Formula	Symmetry	Theory	Magnetic moment per atom [μB per atom]
GaTiN2	R-3m	r2SCAN	0.00